Calculated properties

compound  system  method  remark  CQ(¹¹⁵In) [MHz]  integrated spin magnetization in the atom's Voronoi volume [electrons]
c-diindium trioxide  (O(i)–Zr(In)) defect complex, charge 0, spin 1/2, on the In site with 6 O at a mean 2.19 Å, about C1 symmetry, nucleus: In with 6 O at 2.09 to 2.22 Å, 3.8 Å from the atom with the most spin  DD-PBE0 on HSE06 geometries  this charge is never the stable one  147  0.001